r²SCAN on r²SCAN+rVV10 geometries gives chlorine-doped 2H-MoS2 (P63/mmc) at a doping level of 3.7×10²⁰ atoms/cm³ (1% S-site substitution) (bulk layered crystal, periodic array of neutral dopants, at the undoped r2SCAN+rVV10 lattice, site symmetry m, no spin-orbit coupling) (remark: not checked against measurements; another form is close in energy, and other methods may prefer it) a height of the K conduction valley above the conduction band minimum, undoped host of 0.064 eV and a variation with doping of Ec,K − E_CBM of 0.001 eV.

HSE06 on r²SCAN+rVV10 geometries gives carbon-doped 2H-MoS2 (P63/mmc) at a doping level of 7.7×10²⁰ atoms/cm³ (2.08% S-site substitution) (bulk layered crystal, periodic array of neutral dopants, at the undoped r2SCAN+rVV10 lattice, no spin-orbit coupling) (remark: not checked against measurements) a height of the K conduction valley above the conduction band minimum, undoped host of 0.001 eV and a variation with doping of Ec,K − E_CBM of -0.095 eV.